Computed values

Calculations on CsYO₂ (P6₃/mmc, no. 194) with DFT (LDA) yield a theoretical direct band gap of 2.995 eV.

With DFT-HSE06, we obtain for AgCd₂AlS₄ (I4̄2m, no. 121) a theoretical direct band gap of 2.515 eV.

Calculations on Sr₂TiO₃F₂ (P4/nmm, no. 129) with DFT-HSE06 yield a theoretical direct band gap of 4.698 eV.

Calculations on LiLuOS (P4/nmm) (on the lattice of LiLaOS) with HSEsol yield a theoretical direct band gap of 3.510 eV.